- Rh2Cu3 (R-3m), +1.5% biaxial strain in the (0001) plane: r2SCAN+SOC mean atomic volume 12.8 Å³ per atom
- Sr4ZnIn (P4/mmm), -1.2% uniaxial strain along [001]: PBEsol mean atomic volume 36.7 Å³ per atom